3C-Ag(100)/cubic lanthanum monotelluride (100) by r2SCAN+rVV10 -> ideal work of separation (W_sep) 1.23 J/m^2, shortest interfacial contact distance 2.91 Å, Φ(film) − Φ(substrate) 1.54 eV
P212121 BaSiO3(001) on P-4m2 AlInP2(001) [zincblende (100)] by r2SCAN+rVV10 -> ideal work of separation (W_sep) 0.86 J/m^2, shortest interfacial contact distance 2.15 Å, interface dipole barrier -1.87 eV
platinum(111) on top of rutile-structured tin dioxide (101) by r2SCAN+rVV10 (remark: this method failed a lab check: a work of adhesion's change between two substrates) -> separation work 1.73 J/m^2, W_adh (upper limit 2 × metal surface energy) 1.73 J/m^2, θc 100 °
ε-GaSe(0001)/orthorhombic Y₃TaO₇(110) by r2SCAN+rVV10 -> ideal work of separation (W_sep) 0.44 J/m^2, shortest interfacial contact distance 3.12 Å, interface dipole barrier -0.20 eV
nickel(111) on top of lithiophosphate-structured lithium phosphate (110) by r2SCAN+rVV10 (remark: this method failed a lab check: a work of adhesion's change between two substrates) -> separation work 0.60 J/m^2, W_adh (upper limit 2 × metal surface energy) 0.60 J/m^2, θc 139 °
tetragonal zinc silicon arsenide (100)/tetragonal BST50(110) [perovskite (100)] by r2SCAN+rVV10 -> ideal work of separation (W_sep) 0.39 J/m^2, shortest interfacial contact distance 2.74 Å, interface dipole barrier -0.92 eV
half-Heusler yttrium platinum antimonide (100)/orthorhombic disilicon dinitride oxide (010) by r2SCAN+rVV10 -> ideal work of separation (W_sep) 1.89 J/m^2, shortest interfacial contact distance 2.09 Å, interface dipole barrier -0.54 eV
orthorhombic dicalcium stannide (101)/monoclinic magnesium metavanadate (001) by r2SCAN+rVV10 -> ideal work of separation (W_sep) 1.95 J/m^2, shortest interfacial contact distance 2.20 Å, interface dipole barrier -1.54 eV
MgCu2-type YPt₂(110)/hexagonal tungsten carbide (112̄0) by r2SCAN+rVV10 -> ideal work of separation (W_sep) 3.77 J/m^2, shortest interfacial contact distance 2.02 Å, Φ(film) − Φ(substrate) -0.42 eV
Fd-3m La2Zr2O7(110) on P2/c InNbO4(110) by r2SCAN+rVV10 -> ideal work of separation (W_sep) 1.58 J/m^2, shortest interfacial contact distance 2.09 Å, interface dipole barrier -1.14 eV
tetragonal TiAlN₂(001) [rock salt (100)]/tetragonal Ti₅Si₄(001) by r2SCAN+rVV10 -> ideal work of separation (W_sep) 3.03 J/m^2, shortest interfacial contact distance 1.98 Å, Φ(film) − Φ(substrate) -1.87 eV
P63/mmc Dy(0001) on Pm-3n Nb3Pt(111) by r2SCAN+rVV10 -> ideal work of separation (W_sep) 3.70 J/m^2, shortest interfacial contact distance 2.75 Å, Φ(film) − Φ(substrate) -0.68 eV